Calculated properties

HSE06 run on CoPtF6 (P-31c) finished: calculated largest energy gap near the Fermi level = 3.590 eV, calculated energy separation between the highest filled and lowest empty states = 3.590 eV, largest on-site spin moment = 2.743 μB